Task: estimate the r²SCAN result for Ti₄Ta₃CrN₆ in #12.
Answer: density of states within about 0.4 eV of the Fermi level 0.482 states/eV per atom and energy of mixing from Ti2Cr2N3 and Ti2Ta2N3 in the I4/mmm structure 9.711 meV/atom

Task: estimate the r²SCAN result for In incorporated on the Sn sublattice (In_Sn) in Zr₅ZnSn₃ in #193 (1 in every 12 substituted).
Answer: density of states within about 0.4 eV of the Fermi level 0.708 states/eV per atom

Q: What does HSEsol+SOC give for Sc6AsP2Sb3 in C2/m?
A: The density of states within about 0.4 eV of the Fermi level is 0.151 states/eV per atom and the energy of mixing from Sc2AsSb and Sc2PSb in the R-3m structure is 1.711 meV/atom.

Task: estimate the N12 result for BaCu₂P₄ in #70.
Answer: density of states within about 0.4 eV of the Fermi level 0.155 states/eV per atom

Q: What does GGA-PBEsol give for Ge incorporated on the P sublattice (Ge_P) (site 4 of 6) in AlB₂P₃ in #156 (1 in every 18 substituted)?
A: The density of states within about 0.4 eV of the Fermi level is 0.165 states/eV per atom.

Q: What does BEEF-vdW give for Ti incorporated on the In sublattice (Ti_In) (3-fold site) in In₃Se₄ in #166 (1 in every 12 substituted)?
A: The density of states within about 0.4 eV of the Fermi level is 0.287 states/eV per atom.

Task: estimate the GGA-PBEsol result for a neutral vacant Mo site (Vac_Mo) (next to 6 Nb and 2 Ti) in TiNb₅Mo₆ in #71 (24 atoms/cell).
Answer: density of states within about 0.4 eV of the Fermi level 0.924 states/eV per atom

Q: What does HSE give for Pb incorporated on the Ge sublattice (Pb_Ge) in Ti₅Ge₃ in #193 (1 in every 12 substituted)?
A: The density of states within about 0.4 eV of the Fermi level is 0.445 states/eV per atom.

Q: What does SOGGA give for MoNb₂W₅ in #63?
A: The density of states within about 0.4 eV of the Fermi level is 0.442 states/eV per atom.

Q: What does r²SCAN give for InAuAs₂ in #2?
A: The density of states within about 0.4 eV of the Fermi level is 0.224 states/eV per atom.

Q: What does r²SCAN give for a neutral H interstitial in Ti6Bi2N in P-3m1 (27-atom cell)?
A: The density of states within about 0.4 eV of the Fermi level is 0.880 states/eV per atom.

Q: What does r²SCAN give for Nb₃Mo in #123?
A: The density of states within about 0.4 eV of the Fermi level is 1.098 states/eV per atom.

Task: estimate the r2SCAN+D3(BJ) result for a neutral vacant O site (Va_O) (4-fold site) in VNbO₄ in #187 (24 atoms/cell).
Answer: density of states within about 0.4 eV of the Fermi level 0.471 states/eV per atom, spin polarisation near the Fermi level 19.78 %, net spin moment of the cell 3.626 μB and largest spin moment on one atom 1.263 μB

Task: estimate the GGA-PBEsol result for WN in #186.
Answer: density of states within about 0.4 eV of the Fermi level 0.395 states/eV per atom

Q: What does GGA-PBEsol give for ZrCoSi in #62?
A: The density of states within about 0.4 eV of the Fermi level is 0.713 states/eV per atom.

Q: What does GGA-PBEsol give for a neutral Ge-on-Si antisite (next to 1 Ge and 3 Sn) in Sn2GeSi in Pm (24-atom cell)?
A: The density of states within about 0.4 eV of the Fermi level is 0.098 states/eV per atom.

Task: estimate the HSE result for Al incorporated on the Ga sublattice (Al_Ga) in MnGa₄ in #166 (1 in every 24 substituted).
Answer: density of states within about 0.4 eV of the Fermi level 0.233 states/eV per atom, net spin moment of the cell 0.000 μB and largest spin moment on one atom 2.997 μB

Q: What does HSE give for a neutral Se vacancy (site 1 of 2) in Sn5HgSe6 in C2/m (36-atom cell)?
A: The density of states within about 0.4 eV of the Fermi level is 0.113 states/eV per atom.

Task: estimate the r2SCAN+rVV10 result for RuO₃ in #182.
Answer: density of states within about 0.4 eV of the Fermi level 0.433 states/eV per atom

Task: estimate the OFR2 result for ScZrTiAl in #129.
Answer: density of states within about 0.4 eV of the Fermi level 1.032 states/eV per atom

Task: estimate the r²SCAN result for Cl incorporated on the S sublattice (Cl_S) in La₈P₃NS₃ in #166 (1 in every 6 substituted).
Answer: density of states within about 0.4 eV of the Fermi level 0.602 states/eV per atom

Task: estimate the GGA-PBEsol result for HfPd8Al2 in Immm.
Answer: density of states within about 0.4 eV of the Fermi level 0.348 states/eV per atom

Q: What does r²SCAN give for Hg incorporated on the Zn sublattice (Hg_Zn) (next to 8 Pt and 4 Zn) in Pt₅Zn₃ in #65 (16.7% Hg doping)?
A: The density of states within about 0.4 eV of the Fermi level is 0.511 states/eV per atom.

Q: What does GGA-PBEsol give for CaLa2CoBi in P4/mmm?
A: The density of states within about 0.4 eV of the Fermi level is 0.608 states/eV per atom.

Task: estimate the rVV10 result for Nb₂W₂S₅Se₃ in #6.
Answer: density of states within about 0.4 eV of the Fermi level 0.550 states/eV per atom

Q: What does WC give for a neutral Ag vacancy (site 1 of 5) in Ag5In3 in P3m1 (32-atom cell)?
A: The density of states within about 0.4 eV of the Fermi level is 0.327 states/eV per atom.

Q: What does HSE give for a neutral vacant Si site (Vac_Si) in Zr₂CoSi in #26 (32 atoms/cell)?
A: The density of states within about 0.4 eV of the Fermi level is 0.608 states/eV per atom.

Q: What does GGA-PBEsol give for La₁₃Zn₂ in #2?
A: The density of states within about 0.4 eV of the Fermi level is 1.370 states/eV per atom.

Q: What does r2SCAN+SOC give for TiTaRu₂ in #65?
A: The density of states within about 0.4 eV of the Fermi level is 0.955 states/eV per atom.

Q: What does HISS give for LuPdAu3 in Cm?
A: The density of states within about 0.4 eV of the Fermi level is 0.298 states/eV per atom.

Task: estimate the GGA-PBEsol result for Ge incorporated on the Si sublattice (Ge_Si) (site 3 of 3) in Ti₃MoSi₄ in #36 (6.25% Ge doping).
Answer: density of states within about 0.4 eV of the Fermi level 0.585 states/eV per atom

Q: What does GGA-PBEsol give for Si substituting for Ga in YCu3Ga2 in P63/mmc (1 in 12)?
A: The density of states within about 0.4 eV of the Fermi level is 0.425 states/eV per atom.